Calculated properties

When CrO$_3$ (P$\bar{1}$) is calculated with r2SCAN+rVV10, the density is 3.39 g/cm³ and the cohesive energy is 4.65 eV/atom. When CrO3 (Ama2) is measured, the density is 2.8 g/cm³ and the cohesive energy is 1733.6 kJ/mol (298.15 K, atomisation enthalpy at 298 K). When HfTaC (R-3m) is calculated with rev-vdW-DF2, the density is 13.83 g/cm³ and the states at Fermi level is 0.406 per eV per atom. We ran r2SCAN on KNiMoF6 (F-43m) and found that its density is 3.86 g/cm³, its energy above competing phases is 36 meV/atom and its cohesive energy is 4.41 eV/atom. When MoBi$_2$O$_5$Br$_2$ (Amm2) is calculated with r2SCAN+rVV10, the density is 6.31 g/cm³, the energy above competing phases is 100 meV/atom and the cohesive energy is 4.32 eV/atom.